We ran HSEsol on AgCd4Sc(BF4)4F12 (P-1) and found that its computed band gap is 2.1 eV. We ran r²SCAN on the (001) BaAgCuSiSe4 surface (I-4, no. 82) and found that its surface energy is 0.3 J/m². We ran r²SCAN on Tc3Pd4 (P6_3/m, no. 176) and found that its net moment is 0.0 μB per atom. When the (001) Ta2WAu surface (P4/mmm, no. 123) is calculated with r²SCAN (remark: on the Ta side of (001), O nearest to Ta, H to W), the barrier to splitting adsorbed H2O in r2SCAN is 0.23 eV and the transition-state energy for splitting H2O in r2SCAN is -0.56 eV. When the (0001) NaTa2N3 surface (P-3m1, no. 164) is calculated with r²SCAN, the surface energy is 1.0 J/m². We ran r2SCAN+rVV10, against HSE06's band edges on Sb_Te in wurtzite beryllium telluride and found that its defect's acceptor level, above the valence-band top is 0.27 eV, its defect's deepest level, from the nearer band edge is 0.27 eV, its peak energy of the acceptor's emission is 2.49 eV and its defect's classical barrier to capture is 11.27 eV. We ran r2SCAN+D4 on Ti4Sb7Se17 (P1, no. 1) (remark: the magnetic order is undecided) and found that its largest atomic moment is 0.32 μB, its magnetisation is 0.00 T, its size of the spin polarisation at Fermi level is 0.00 % and its lead of parallel spins over the best other order is -3 meV per magnetic atom. We ran r²SCAN on a neutral O vacancy in YBiO3 (R3c) and found that its change of the net moment by a vacancy is 0.00 μB. We ran r²SCAN on NaMn4Ge2 (P4/nmm) and found that its volume is 17 Å³ per atom. When Sc2Ti3O9 (R-3c) is calculated with HSE, the computed band gap is 2.5 eV. When BiIn2O2F5 (Cmc2_1, no. 36) is calculated with HSE, the computed band gap is 3.4 eV. When the (01-13) PtTiS4 surface (P3m1, no. 156) is calculated with r2SCAN+rVV10, the surface energy is 0.8 J/m². We ran r²SCAN on AlHfTaO6 (P4_2nm, no. 102) and found that its net moment is 0.0 μB per atom. We ran r²SCAN on ordered Mg0.25Zn0.75O (Pmn2_1, no. 31) and found that its density is 5.00 g/cm³, its energy above competing phases is 24 meV/atom and its cohesive energy is 4.13 eV/atom. When Cd3TeSe2 (Fdd2, no. 43) is calculated with the study of doping limits (r2SCAN+rVV10, against HSE06's band edges), the n-type doping limit below the conduction-band bottom is -0.68 eV, the p-type doping limit above the valence-band top is -0.09 eV and the lower doping limit is -0.68 eV. We ran optB86b-vdW on PbBi5O7(NO3)4F (P1, no. 1) and found that its density is 6.95 g/cm³ and its energy above competing phases is 31 meV/atom. When the (010) Sc2AlTe surface (Cmcm, no. 63) is calculated with r²SCAN, the work function is 3.8 eV. We ran r²SCAN on Ti3Te2O12 (P321, no. 150) and found that its energy of formation is -2.2 eV per atom. When Si4BiAsH4 (R3m, no. 160) is calculated with HSE06+D3, the net moment is 0.0 μB per atom. We ran r2SCAN+rVV10 on MgIn5 (I4/mcm, no. 140) and found that its shear modulus is 6 GPa and its Young's modulus is 16 GPa. When V_N (q = 0) in AlSiCN (P3m1, no. 156) is calculated with r²SCAN, the change of the net moment by a vacancy is 0.00 μB. We ran r²SCAN on AlIrO3 (P6_3/mmc, no. 194) and found that its density is 8.92 g/cm³, its energy above competing phases is 124 meV/atom and its cohesive energy is 5.81 eV/atom. We ran r²SCAN on the (001) Os5ZnAl7 surface (I4mm, no. 107) and found that its surface energy is 1.5 J/m². We ran r²SCAN on Ti13Rh4Pt15N6 (Pm-3m, no. 221) and found that its volume is 13 Å³ per atom.